(101) surface of α-cristobalite SiO2 with 4.9 Q³ silanols per nm², reaction O-H* + SiCl4 + MeNH2 → O-SiCl3* + MeNH2·HCl (first ligand exchange), A_cell = 1.63 nm² | HSE06-D3(BJ)//r²SCAN+rVV10 (remark: not checked against measurements) | coadsorption energy of the two molecules before reaction (negative when bound) -1.39 eV | ΔE_rxn (separated reactants → separated products) -1.00 eV | ΔE_rxn (separated reactants → separated products, best site found) -1.18 eV | pre-desorption reaction energy E_rxn (vs. separated reactants) -2.57 eV | desorption energy of the gaseous byproduct 1.57 eV
β-Si3N4(0001) surface with 6.0 NH2 and 6.0 NH groups per nm², etch step (*N)2(*NH)SiF + HF(g) + NH3(g) → (*N)2SiF2···*NH2 + NH3(g) (HF adding across the Si-N back bond (to *NH), with NH3 as the proton's relay), 1.50 nm² slab cell | ωB97M-V//r²SCAN+rVV10 (remark: not checked against measurements) | coadsorption energy of the two molecules before reaction (negative = bound) -1.13 eV | ΔE_rxn (separated reactants → separated products) 0.22 eV | energy of the adsorbed product state with respect to the separated reactants -0.21 eV | desorption energy of the product molecule 0.43 eV